| Crystal | Symmetry | System | Functional | Remark | Result |
|---|---|---|---|---|---|
| Ga₂AlP₂As | I4/mmm | - | GFN1-xTB (tight binding) | - | shear modulus (Hill average) 29.27 GPa; Young's modulus (Hill average) 78.38 GPa; elastic constant C11 115.9 GPa; elastic constant C12 73.78 GPa; elastic constant C13 50.51 GPa; elastic constant C33 148.9 GPa |
| ZrPd4Au4 | I4/mmm | - | PET-OMat-S (machine-learned potential) | - | shear modulus (Hill average) 46.86 GPa; Young's modulus (Hill average) 127.0 GPa; elastic constant C11 227.3 GPa; elastic constant C12 99.14 GPa; elastic constant C13 120.8 GPa; elastic constant C33 184.6 GPa |
| RhPS | Pmn21 | - | PET-MAD-S 1.6 (machine-learned potential) | - | shear modulus (Hill average) 85.79 GPa; Young's modulus (Hill average) 217.4 GPa; Poisson's ratio (Hill average) 0.267; longitudinal speed of sound in a polycrystal 6.773 km/s; transverse speed of sound in a polycrystal 3.817 km/s; elastic Debye temperature 506.0 K |
| PbCdSn₂Se₄ | Cmme | - | PET-MAD-S 1.6 (machine-learned potential) | - | shear modulus (Hill average) 24.65 GPa; Young's modulus (Hill average) 63.81 GPa; highest zone-centre vibration of the computed cell 158.2 cm⁻¹; energy relative to the I4/mmm order 6.914 meV/atom; Poisson's ratio (Hill average) 0.294; longitudinal speed of sound in a polycrystal 3.539 km/s |
| C8H6O2 | P21/c | - | HSE06+D3(BJ) | doubtful: the cell may not be fully relaxed | shear modulus (Hill average) 3.79 GPa; Young's modulus (Hill average) 9.68 GPa |
| MgTi₃Ni₄ | R3̄m | - | SevenNet-0 (machine-learned potential) | - | shear modulus (Hill average) 25.66 GPa; Young's modulus (Hill average) 72.53 GPa; elastic constant C11 183.0 GPa; elastic constant C12 126.6 GPa; elastic constant C13 121.5 GPa; elastic constant C33 154.9 GPa |
| Fe2Pd8Ni | C2/m | - | MACE-MPA-0 (machine-learned potential) | - | shear modulus (Hill average) 59.87 GPa; Young's modulus (Hill average) 160.0 GPa; Poisson's ratio (Hill average) 0.336; longitudinal speed of sound in a polycrystal 4.788 km/s; transverse speed of sound in a polycrystal 2.380 km/s; elastic Debye temperature 325.4 K |
| HgSnGePAs | Pm | - | PET-MAD-S 1.6 (machine-learned potential) | - | shear modulus (Hill average) 22.21 GPa; Young's modulus (Hill average) 56.87 GPa; Poisson's ratio (Hill average) 0.280; longitudinal speed of sound in a polycrystal 3.309 km/s; transverse speed of sound in a polycrystal 1.829 km/s; elastic Debye temperature 207.8 K |
| CdZn₂S₂Se | R3m | - | Stillinger-Weber (force field) | - | shear modulus (Hill average) 33.39 GPa; Young's modulus (Hill average) 87.64 GPa; elastic constant C11 125.3 GPa; elastic constant C12 56.01 GPa; elastic constant C13 51.85 GPa; elastic constant C33 131.2 GPa |
| Ni₂Rh₂Al₅Si₃ | Fmm2 | - | PET-OMat-S (machine-learned potential) | - | shear modulus (Hill average) 37.89 GPa; Young's modulus (Hill average) 103.5 GPa; Poisson's ratio (Hill average) 0.366; longitudinal speed of sound in a polycrystal 6.023 km/s; transverse speed of sound in a polycrystal 2.770 km/s; elastic Debye temperature 375.1 K |
| CaIrFeP₂ | I4̄m2 | - | MACE-MPA-0 (machine-learned potential) | - | shear modulus (Hill average) 59.89 GPa; Young's modulus (Hill average) 145.7 GPa; elastic constant C11 227.2 GPa; elastic constant C12 54.42 GPa; elastic constant C13 50.41 GPa; elastic constant C33 87.51 GPa |
| IrAg₆ | I4/mmm | - | PET-OMat-S (machine-learned potential) | - | shear modulus (Hill average) 29.72 GPa; Young's modulus (Hill average) 81.68 GPa; elastic constant C11 170.3 GPa; elastic constant C12 74.29 GPa; elastic constant C13 90.62 GPa; elastic constant C33 127.5 GPa |
| Li₂BeSn | F4̄3m | - | r2SCAN meta-GGA | - | shear modulus (Hill average) 47.48 GPa; Young's modulus (Hill average) 109.1 GPa; elastic constant C11 95.96 GPa; elastic constant C12 29.61 GPa; elastic constant C44 60.39 GPa |
| Rb₂KAg₃Bi₂ | R3̄m | - | MACE-MPA-0 (machine-learned potential) | - | shear modulus (Hill average) 5.85 GPa; Young's modulus (Hill average) 15.91 GPa; elastic constant C11 31.40 GPa; elastic constant C12 11.22 GPa; elastic constant C13 12.49 GPa; elastic constant C33 35.39 GPa |
| Zr4TiVN6 | Amm2 | - | PET-OMat-S (machine-learned potential) | - | shear modulus (Hill average) 119.6 GPa; Young's modulus (Hill average) 306.7 GPa; Poisson's ratio (Hill average) 0.283; longitudinal speed of sound in a polycrystal 7.623 km/s; transverse speed of sound in a polycrystal 4.196 km/s; elastic Debye temperature 623.0 K |
| Mn₂Co₃Sn | P3̄m1 | - | MACE-MPA-0 (machine-learned potential) | - | shear modulus (Hill average) 83.75 GPa; Young's modulus (Hill average) 215.6 GPa; elastic constant C11 301.8 GPa; elastic constant C12 105.9 GPa; elastic constant C13 93.43 GPa; elastic constant C33 329.5 GPa |
| Ti₄CrMoNi₂ | P4/mmm | - | PET-OMat-S (machine-learned potential) | - | shear modulus (Hill average) 45.59 GPa; Young's modulus (Hill average) 124.3 GPa; elastic constant C11 227.0 GPa; elastic constant C12 134.4 GPa; elastic constant C13 100.2 GPa; elastic constant C33 238.7 GPa |
| Ir₂CoPtSi₂ | P3m1 | - | PET-OMat-S (machine-learned potential) | - | shear modulus (Hill average) 46.32 GPa; Young's modulus (Hill average) 129.8 GPa; elastic constant C11 322.4 GPa; elastic constant C12 254.8 GPa; elastic constant C13 166.0 GPa; elastic constant C33 238.3 GPa |
| V₈Cd | I4/mmm | - | PET-MAD-S 1.6 (machine-learned potential) | - | shear modulus (Hill average) 44.00 GPa; Young's modulus (Hill average) 119.8 GPa; elastic constant C11 199.3 GPa; elastic constant C12 110.9 GPa; elastic constant C13 117.2 GPa; elastic constant C33 215.9 GPa |
| LiMgLa₂Ir₂Si₄ | C222 | - | PET-OMat-S (machine-learned potential) | - | shear modulus (Hill average) 57.81 GPa; Young's modulus (Hill average) 147.3 GPa; Poisson's ratio (Hill average) 0.274; longitudinal speed of sound in a polycrystal 5.043 km/s; transverse speed of sound in a polycrystal 2.813 km/s; elastic Debye temperature 353.8 K |
| CuNi₇Sn₈ | P3̄m1 | - | SevenNet-0 (machine-learned potential) | - | shear modulus (Hill average) 25.36 GPa; Young's modulus (Hill average) 70.32 GPa; elastic constant C11 126.2 GPa; elastic constant C12 95.66 GPa; elastic constant C13 82.35 GPa; elastic constant C33 157.0 GPa |
| GaCu₂Ag | P4/mmm | using the AuCu₂Ag cell parameters | PET-OMat-S (machine-learned potential) | - | shear modulus (Hill average) 23.56 GPa; Young's modulus (Hill average) 64.78 GPa; elastic constant C11 121.0 GPa; elastic constant C12 54.11 GPa; elastic constant C13 83.01 GPa; elastic constant C33 92.55 GPa |
| Hf₂InO | P6₃/mmc | - | SevenNet-0 (machine-learned potential) | doubtful: it relaxed to a cell whose proportions differ from the given one's by over 8% | shear modulus (Hill average) 34.59 GPa; Young's modulus (Hill average) 96.96 GPa; elastic constant C11 223.7 GPa; elastic constant C12 128.8 GPa; elastic constant C13 156.2 GPa; elastic constant C33 164.4 GPa |
| Ti₂ZrMoSe₈ | P2/m | - | r²SCAN+rVV10 | doubtful | shear modulus (Hill average) 24.07 GPa; Young's modulus (Hill average) 58.99 GPa; Poisson's ratio (Hill average) 0.226 |